magnesium hafnium nitride MgHfN2 [No. 166], under 5 GPa by SevenNet-l3i5 (machine-learned potential) (remark: without LO-TO splitting) -> maximum zone-center phonon frequency (no LO-TO splitting) 655 cm⁻¹
Ga2NAs [No. 156], biaxially strained by +1% in the (11-20) plane by DFT-PBEsol (remark: without LO-TO splitting) -> maximum zone-center phonon frequency (no LO-TO splitting) 595 cm⁻¹
calcium lead telluride CaPbTe2 [No. 166] by PET-OMAD-S (machine-learned potential) (remark: without LO-TO splitting) -> maximum zone-center phonon frequency (no LO-TO splitting) 171 cm⁻¹
Sn2Ge3S2Te3 [Cm], -0.5% uniaxial strain along [100] by PET-MAD-S 1.6 (machine-learned potential) (remark: without LO-TO splitting) -> maximum zone-center phonon frequency (no LO-TO splitting) 258 cm⁻¹
titanium tantalum carbide Ti2Ta2C3 [No. 12], constrained to the Cr2Ta2C3 lattice by DFT-PBEsol (remark: without LO-TO splitting) -> maximum zone-center phonon frequency (no LO-TO splitting) 916 cm⁻¹
Al4PAs2Sb [No. 160], under 6 GPa by DFT-r2SCAN (remark: without LO-TO splitting) -> maximum zone-center phonon frequency (no LO-TO splitting) 465 cm⁻¹
Al3PAsSb [No. 20], under 4.5 GPa by DFT-r2SCAN (remark: without LO-TO splitting) -> maximum zone-center phonon frequency (no LO-TO splitting) 453 cm⁻¹
IrNiSn4 [R-3m] by DFT-HSE06 (remark: without LO-TO splitting) -> maximum zone-center phonon frequency (no LO-TO splitting) 183 cm⁻¹
lithium copper scandium selenide LiCuSc2Se4 [No. 121] by r2SCAN+D3(BJ)-ATM (remark: without LO-TO splitting) -> maximum zone-center phonon frequency (no LO-TO splitting) 331 cm⁻¹
HgCd3STe3 [No. 156] by MACE-MPA-0 (machine-learned potential) (remark: without LO-TO splitting) -> maximum zone-center phonon frequency (no LO-TO splitting) 237 cm⁻¹
KTlH2F4 [No. 97] by PET-MAD-S 1.6 (machine-learned potential) (remark: without LO-TO splitting) -> maximum zone-center phonon frequency (no LO-TO splitting) 1471 cm⁻¹
Mo2GaC MAX phase [P63/mmc] by DFT-r2SCAN (remark: without LO-TO splitting) -> maximum zone-center phonon frequency (no LO-TO splitting) 611 cm⁻¹